Simulation summary

1. TlPuGeS4 [P-1]: r2SCAN+rVV10 energy of formation -1.1 eV/atom
2. Cs3SrCu2Br9 [P-3m1]: r2SCAN+rVV10 energy of formation -1.5 eV/atom
3. Sc3ZrCu8 [P3m1]: r²SCAN energy of formation -0.2 eV/atom
4. SrPdPt2Ge2 [P-3m1]: r²SCAN energy of formation -0.8 eV/atom
5. Mg2Pd3Sn2 [R3m]: r²SCAN energy of formation -0.6 eV/atom
6. La5Mg4Al4 [I4/m]: r²SCAN energy of formation -0.3 eV/atom
7. CrAl10 [Fd-3m]: r²SCAN energy of formation 0.0 eV/atom
8. C14H4S12 [P-1]: r2SCAN+rVV10 energy of formation 0.3 eV/atom
9. Cu2HgI5 [P1]: r2SCAN+U+rVV10 energy of formation -0.2 eV/atom
10. KScSn2Br8 [P2/m]: r2SCAN+rVV10 energy of formation -1.3 eV/atom
11. AgInI4 [I-4]: r2SCAN+rVV10 energy of formation -0.5 eV/atom
12. strontiohurlbutite (SrBe2(PO4)2): r²SCAN energy of formation -2.9 eV/atom
13. LaMgAl4 [P6/mmm]: r²SCAN energy of formation -0.3 eV/atom
14. Ti2CrPt [P4/mmm]: r²SCAN energy of formation -0.5 eV/atom
15. SrLaCuGe3 [Fmmm]: r²SCAN energy of formation -0.7 eV/atom
16. Li2PaGeSe4 [P2/m]: r²SCAN energy of formation -1.2 eV/atom
17. Ce2(CN2)3 [C2/m]: r²SCAN energy of formation -0.9 eV/atom
18. Ca3InAs2N [Immm]: r²SCAN energy of formation -1.1 eV/atom
19. NdNiGe3 [Cmmm]: r²SCAN energy of formation -0.6 eV/atom
20. PbGaTeO6 [P-31c]: r²SCAN energy of formation -1.4 eV/atom
21. CaGaNpCl6 [P-31c]: r2SCAN+U energy of formation -2.1 eV/atom
22. C11H12N4O [P-1]: r2SCAN+rVV10 energy of formation -0.1 eV/atom
23. Mn3Rh4Sn [I4/mmm]: r²SCAN energy of formation -0.5 eV/atom
24. Ba2Mg6Al [C2/m]: r²SCAN energy of formation 0.0 eV/atom